DFT results

Calculations on an Ag_Pd center (site 3 of 5) in Pd₁₂Au₃Bi (P4/mmm) (1 of 24 replaced) with DFT (r2SCAN) yield a substitution energy of -0.14 eV.

Calculations on a Be_Si center in fluorite-type CoSi₂ (Fm3̄m) (1 of 32 replaced) with hybrid DFT (HSE06) (remark: doubtful) yield a substitution energy of 1.41 eV.

With PET-OMat-S (machine-learned potential), we obtain for a Si_Sb center (site 2 of 3) in Ga₆P₂AsSb₃ (P3m1) (1 of 9 replaced) a substitution energy of 0.34 eV.

Calculations on a P_N center (site 2 of 3) in Ti₃VCN₃ (R3m) (1 of 12 replaced) with r2SCAN-L (remark: doubtful: it includes the strain energy of another functional's geometry) yield a substitution energy of 3.19 eV.

Calculations on a K_La center in Mg₉LaY₂ (R3̄m) (1 of 4 replaced) with PET-MAD-S 1.6 (machine-learned potential) yield a substitution energy of 1.27 eV.

With HSE06+D3(BJ), we obtain for a N_S center (site 1 of 8) in Hf₂ZrNbS₈ (P3m1) (1 of 24 replaced) a substitution energy of 2.06 eV.

Calculations on an As_Pb center in galena (PbS) (Fm3̄m) (1 of 16 replaced) with DFT (r2SCAN) yield a substitution energy of 2.20 eV.

With DFT (r2SCAN), we obtain for a Se_Sb center in half-Heusler ThRhSb (1 of 8 replaced) a substitution energy of 0.23 eV.

With hybrid DFT (HSE06), we obtain for W substituting for V in VCuAl (P4/nmm) (1 in 8) a substitution energy of 0.37 eV.

Calculations on an As_P center (7-fold site) in Na₆WP₄ (P6₃mc) (1 of 16 replaced) with r2SCAN+D3(BJ)-ATM (remark: doubtful: it includes the strain energy of another functional's geometry) yield a substitution energy of 0.07 eV.

Calculations on a Cl_Se center (site 3 of 4) in Ti₂WMoSe₈ (Imm2) (1 of 16 replaced) with r2SCAN+D3(BJ) yield a substitution energy of -1.05 eV.

Calculations on Co substituting for Ni in Mn2Rh9Ni (P4/mmm) (1 in 4) with N12 (remark: doubtful: it includes the strain energy of another functional's geometry) yield a substitution energy of -0.06 eV.